Task: estimate the HSE06 on r²SCAN geometries result for an O atom (bonded to 1 In, 1 Ga and 1 Zn; 2.84 Å from the defect) at interstitial H (charge -1; as H on metal; nearest metals Zn at 1.6 Å, Zn at 1.7 Å, In at 3.2 Å, In at 3.4 Å and Zn at 3.4 Å) in amorphous InGaZnO4 of low density (5.53 g/cm³) (remark: such values missed their lab check; a learned potential made the glass; usually not the lowest form at this charge).
Answer: nuclear quadrupole coupling constant C_Q of ¹⁷O 5.24 MHz